First-principles data

Compound	Symmetry	Case	Method	Nearest-neighbor distance of Pt in the bulk [angstrom]	Löwdin atomic charge on Pt (bulk) [e]
molybdenum	Im-3m	Pt_Mo at a ⟨100⟩-type edge dislocation, ⟨100⟩(011) slip system, dislocation line along ⟨011⟩, one defect every 8.9 Å along the dislocation	PBEsol	2.76	0.33